DFT results

At the a mean-field microkinetic model on optB88-vdW//rev-vdW-DF2 (worse than guessing on published processes) level, thermal atomic layer deposition of Ru on Ru(0001) using Ru(CO)₅, O₂ and NH₃, pulsed in that order (doses: 10 Pa for 2 s then 100 Pa for 10 s then 100 Pa for 10 s, with 5 s purges) (remark: this model missed its lab check; the model has no sink for the precursor's carbon, so any that stays limits growth) shows a lower limit of the ALD temperature window (scanned from 50 to 400 °C) of 50 °C.

According to PBEsol on r2SCAN+rVV10 geometries, perovskite CaTiO₃ with 2 substitutional Nb_Ti and 1 V_Ca in 8 formula units (minimum-energy configuration among those sampled, fully optimized, P1 symmetry, a ≤ b ≤ c in pseudocubic notation) (remark: not checked against measurements) has an average Born effective charge of Ca along the a axis of 2.42 e, a mean Born effective charge Z*_bb of Ca of 2.43 e, a site-averaged BEC of Ca along c of 2.48 e, an average Born effective charge of Nb along the a axis of 7.88 e, a mean Born effective charge Z*_bb of Nb of 7.62 e and a site-averaged BEC of Nb along c of 7.48 e.

According to r2SCAN+rVV10//rev-vdW-DF2, CH₃NH₂/C49-TiSi₂(021) (Si-terminated, a < c < b) (remark: the same calculation in rev-vdW-DF2 missed its lab check) has an adsorption energy, with more negative values meaning stronger binding of -1.12 eV and a formation energy referenced to gas-phase CH₄, NH₃ and H₂ of 0.03 eV.

At the HSE level, N occupying the oxygen site in amorphous 5:1:3 In-Ga-Zn oxide (on a threefold-coordinated O site with Zn (1.91, 1.99 Å) and In (2.25 Å) neighbors in the pristine host) (remark: a learned potential made the glass; not checked against measurements, and a related check on crystals missed; one site in one model) shows a (+1/−1) transition level above the valence band of 1.50 eV.

At the ωB97M-V//ωB97X-D3(BJ) level, the gas-phase dissociative ionization e⁻ + RhMeF → RhF⁺ + CH3 + 2 e⁻ (remark: not checked against measurements) shows a thermodynamic threshold energy at 0 K of 11.26 eV.

According to harmonic transition-state theory on r2SCAN+rVV10//rev-vdW-DF2, the reaction OC(O)C(O)CC(O)O* → OC(O)CC(O)CO* + O* on Cu(111) (remark: the same calculation in rev-vdW-DF2 missed its lab check on barriers; a lower path, on which other bonds change too, may exist) has a 200 °C forward rate constant, log10(k/s⁻¹) of -1.5, a 300 °C forward rate constant, log10(k/s⁻¹) of 1.1, a 400 °C forward rate constant, log10(k/s⁻¹) of 2.9 and a lg(k_rev/s⁻¹) at 300 °C, site-normalised, unit coverages of 9.0.

According to r2SCAN-D4//ωB97X-D3(BJ), the gas-phase dissociative ionization e⁻ + Zn(MeCp) → Zn⁺ + MeCp + 2 e⁻ (remark: not checked against measurements) has a thermodynamic threshold energy at 0 K of 10.07 eV.

At the B3LYP-D4/C-PCM level, the transition state in the aqueous cleavage of the Ge-H bond of GeH(GeH3)2-H (a cluster model of germanium) by F⁻ with NH4⁺ (3 further explicit waters, etchant at 1 mol/L, its parts already together, direct path with no adduct; at this point: Ge-F forms, Ge-H breaks and H transfer) shows an internuclear distance of the scissile Ge–H bond to the leaving group of 2.079 Å, an absolute value of the imaginary frequency of 1054 cm-1, a forming Ge–F bond distance of 1.906 Å and a ∠(incoming group···central atom–leaving group) of 177 deg.

According to HSE06 on r2SCAN geometries, an In atom (bonded to 6 O; 3.72 Å from the defect) at interstitial H (charge -1; as H on metal; nearest metals Ga at 1.8 Å, In at 1.9 Å, Ga at 2.8 Å, In at 3.1 Å and In at 3.3 Å) in amorphous indium gallium zinc oxide with an atomic ratio of In:Ga:Zn = 2:2:1 (remark: such values missed their lab check, which had only other elements; a learned potential made the glass; usually not the lowest form at this charge) has a ¹¹⁵In NMR quadrupolar coupling parameter C_Q of -195 MHz.

According to r²SCAN, an O atom (neighbours Ga at 1.89 Å (which has 3 O), Ga at 1.91 Å (4 O), In at 2.18 Å (6 O), Zn at 2.45 Å (5 O); 3.21 Å from the defect) at an O vacancy holding one H (charge 0; as H on metal; the missing O was bonded to 3 Ga; nearest metals Ga at 1.9 Å, Ga at 1.9 Å, Ga at 2.0 Å, Ga at 3.3 Å and Ga at 3.3 Å) in amorphous indium gallium zinc oxide with an atomic ratio of In:Ga:Zn = 1:3:2 (remark: a learned potential made the glass; it may ionize in a larger cell; this form is never the stable one in HSE06) has a l = 0 component of the spin population in the atom's PAW augmentation sphere of 0.010 electrons and a p spin population ρ_p inside the atom's PAW sphere of 0.052 electrons.

According to ωB97M-V/SMD//B3LYP-D4 with no outer waters, the [Ni(H₂NSO₃)(H₂O)₅]⁺ cation in water (octahedral, triplet, ligand bound by 1 amide N; ligand, in any protonation state: sulfamate) (remark: a structure keeps a stray imaginary mode) has a Wiberg bond order from Ni to the ligand's amide N of 0.19, a lowest Ni–OH2 Wiberg bond index of 0.16 and a greatest Ni–O_w Wiberg index among the water ligands of 0.17.

At the ωB97X-D3(BJ) level, gaseous Sc(OMe)⁺ (doublet, cation of: methoxoscandium) shows a Sc-O internuclear distance of 1.800 Å.

At the r2SCAN+rVV10 level, Ca/V co-doped rocksalt AlN with 16.7% Ca and 8.33% V on the cation sites (stress-free, Al₃₆Ca₈V₄N₄₈ SQS supercell, one configuration) (remark: not checked against measurements) shows an a of 4.222 Å.

According to GGA-PBEsol, the Σ3 (111)[1-10] symmetric tilt grain boundary in CsCl-type NiAl (tension ⊥ GB, T = 0 K, fixed lateral cell, 32-site bicrystal, min. width 4.0 Å, GB–GB distance 14 Å, E_cut 450 eV, ε vs. clean bicrystal length, tension > 0) has a normal stress σ_n (ε = 0%) of 0.0 GPa, a normal stress σ_n (ε = 3%) of 8.1 GPa, a normal stress σ_n (ε = 6%) of 14.1 GPa, a normal stress σ_n (ε = 9%) of 18.3 GPa, a normal stress σ_n (ε = 12%) of 21.2 GPa and a normal stress σ_n (ε = 15%) of 23.3 GPa.

According to r2SCAN ΔSCF on r2SCAN+rVV10 geometries, a Cl atom (bonded to In, and to In of the surface) of intact adsorbed InCl3 on bare amorphous InGaZnO4 (coverage 0.86 per nm²) (remark: its lab check passed, but had no case like this; one small patch, and a learned potential made the glass) has a Cl 2p3/2 core-electron binding energy (CEBE) from the adsorbate-free substrate's vacuum level on a scale anchored to one measured line of 204.61 eV.

At the ωB97M-V//ωB97X-D3(BJ) level, the gas-phase dissociative electron attachment e⁻ + GaEtCl2 → GaCl2 + C2H5⁻ (remark: not checked against measurements) shows a thermodynamic threshold energy at 0 K of 3.27 eV.